formula; space group; system; functional; remark; ⁷³Ge isotropic HF parameter a [MHz]; b(⁷³Ge) (hyperfine tensor with A∥ = a + 2b) [MHz]
diamond-cubic Ge; Fd-3m; Sn on Ge's site next to interstitial H, at the measured lattice, charge 0, spin 1/2, about C3v symmetry, nucleus: Ge with 4 Ge at 2.45 Å, 6.26 Å from the atom with the most spin, mean of 3 alike; PBEsol on HSE06 geometries; "this charge is never the stable one; not a gapped ground state in this method; sensitive to the k-mesh; the isotropic part lacks core polarization"; -2.05; -0.29
rutile germanium dioxide; P4_2/mnm, #136; As-Si pair (As_Ge–Si_Ge), charge 0, spin 1/2, about C2v symmetry, nucleus: Ge with 6 O at 1.87 to 1.92 Å, 2.93 Å from the atom with the most spin; r2SCAN on HSE06 geometries; "this charge is never the stable one; the isotropic part lacks core polarization"; -29.0; 0.04